## orthorhombic Cs2CuSbSe4 (No. 70)
r2SCAN+rVV10 results
volume: 33.2 Å³ per atom